PBE predicts that the point defect V_Ga⁰ (site 2 of 5) in AlGa₅N₆ in Cm (36-atom host supercell) has a total spin moment ms of the cell of 3 μB and a maximum spin magnetic moment on a single atom of 0.226 μB.